Formula & Space group & Functional & Result \\
\hline
Cs2UI5Cl & I4mm & r²SCAN+U & average volume per atom 47.2 Å3/atom \\
tetragonal CuIr₉V₂ & P4/mmm & r²SCAN & magnitude of the Cu quadrupole coupling constant 3.90 MHz; highest Cu NQR frequency 1.95 MHz \\
orthorhombic Ba₂CsN₁₅ & Pnma & r²SCAN & E above hull 43 meV per atom; cohesive energy Ec 4.49 eV/atom; ρ 3.25 g cm⁻³ \\
rhombohedral F₃Zn & R3̄c & r²SCAN & absorptive part of the interband relative permittivity at 0.5 eV 15; absorptive part of the interband relative permittivity at 0.75 eV 18; absorptive part of the interband relative permittivity at 1 eV 9.9; absorptive part of the interband relative permittivity at 1.25 eV 7.6; absorptive part of the interband relative permittivity at 1.5 eV 8.1; absorptive part of the interband relative permittivity at 2 eV 4.0 \\
trigonal GaIn₆Mg₁₀ & P3̄1m & r²SCAN & absorptive part of the interband relative permittivity at 0.5 eV 178; absorptive part of the interband relative permittivity at 0.75 eV 81; absorptive part of the interband relative permittivity at 1 eV 54; absorptive part of the interband relative permittivity at 1.25 eV 40; absorptive part of the interband relative permittivity at 1.5 eV 32; absorptive part of the interband relative permittivity at 2 eV 17 \\
Y3RhPt2AlSn2 & Amm2 & r²SCAN & NN Rh–Al separation 2.61 Å; NN Rh–Sn separation 2.74 Å; NN Pt–Al separation 2.77 Å; NN Y–Pt separation 2.91 Å \\
monoclinic C₁₄H₁₂Cl₃N₅Os & C2/c & r²SCAN+rVV10 shifted to the HSE06 gap & refractive index n (λ → ∞) 1.92; optical permittivity ε_opt 3.70; index of refraction n for 589 nm light 2.01; Δn(λ → ∞) 0.207; birefringence at 589 nm 0.274; Abbe coefficient 11 \\
triclinic In₂NiSe₄ & P1 & r²SCAN+rVV10 & B/G 2.27; longitudinal sound velocity vL 3.33 km/s; transverse speed of sound 1.75 km/s; average sound velocity 1.96 km/s; Debye temperature θD 197 K; minimum lattice thermal conductivity 0.43 W/(m·K) \\
monoclinic F₈Ni₂Yb & C2 & r²SCAN+U & electron effective mass for density of states calculations 22 mₑ; effective density of states at the conduction band edge at 300 K 2.6e+21 cm^-3; energy offset of the next same-spin conduction band 0.52 eV; hole DOS mass mdh 31 mₑ; effective density of states at the valence band edge at 300 K 4.4e+21 cm^-3; valence-band separation Ev1 − Ev2 within the VBM spin channel 0.05 eV \\
tetragonal CaPd₉Sn₂ & P4/mmm & r²SCAN & bulk modulus 141 GPa \\
orthorhombic AlGa₂Hf₃NiRh₂ & Amm2 & r²SCAN & principal component of the electric field gradient at the nickel site 4.04 ×10²¹ V/m²; asymmetry parameter of the electric field gradient at Ni 0.25; magnitude of the Ni quadrupole coupling constant 15.8 MHz; highest Ni NQR frequency 8.00 MHz; principal component of the electric field gradient at the rhodium site 16.7 ×10²¹ V/m²; asymmetry parameter of the electric field gradient at Rh 0.18 \\
orthorhombic Fr₃H₇Ru & Fmm2 & r²SCAN & ruthenium 4d occupation number per atom 7.5; centroid of the occupied Ru 4d PDOS (E_VBM = 0) -1.61 eV; hydrogen 1s occupation number per atom 1.3; centroid of the occupied H 1s PDOS (E_VBM = 0) -2.81 eV \\